{"formula": "Ti4ZnGe7", "sg": "I-4m2, tetragonal", "case": "substitutional silicon impurity at the germanium site (site 3 of 5), 14.3% Si-doped", "xc": "HSE", "D(E) averaged from about 0.4 eV below to about 0.4 eV above EF [states/eV per atom]": 0.308}
{"formula": "Ba2Pt3PdGa4", "sg": "C222", "case": "Pb substituting for Ga (site 2 of 3), 1 in 12", "xc": "TM", "D(E) averaged from about 0.4 eV below to about 0.4 eV above EF [states/eV per atom]": 0.519}
{"formula": "TaNb2ReS8", "sg": "Imm2, orthorhombic", "xc": "r²SCAN", "D(E) averaged from about 0.4 eV below to about 0.4 eV above EF [states/eV per atom]": 0.379}
{"formula": "BaHfAs2", "sg": "P6_3/mmc, hexagonal", "case": "neutral hafnium interstitial, 32 atoms/cell", "xc": "HSE", "D(E) averaged from about 0.4 eV below to about 0.4 eV above EF [states/eV per atom]": 0.235}
{"formula": "PdF5", "sg": "C2/c, monoclinic", "case": "neutral fluorine interstitial, 36 atoms/cell", "xc": "r²SCAN+D3(BJ)", "D(E) averaged from about 0.4 eV below to about 0.4 eV above EF [states/eV per atom]": 0.715}
{"formula": "BaAuGe", "sg": "P63/mmc", "case": "In substituting for Au, 1 in 8", "xc": "optB88-vdW", "D(E) averaged from about 0.4 eV below to about 0.4 eV above EF [states/eV per atom]": 0.662}
{"formula": "Pd2Au3Cu", "sg": "C2/m, monoclinic", "case": "substitutional cadmium impurity at the palladium site (site 1 of 3), sublattice concentration 1/12", "xc": "vdW-DF3-opt2", "D(E) averaged from about 0.4 eV below to about 0.4 eV above EF [states/eV per atom]": 0.398}
{"formula": "TbCu4In", "sg": "F-43m, cubic", "case": "substitutional scandium impurity at the terbium site, sublattice concentration 1/4", "xc": "EV93", "D(E) averaged from about 0.4 eV below to about 0.4 eV above EF [states/eV per atom]": 0.636, "near-EF spin polarization [%]": -67.20, "net spin magnetization integrated over the cell [Bohr magnetons]": 18.02, "maximum site-projected spin moment [Bohr magnetons]": 5.746}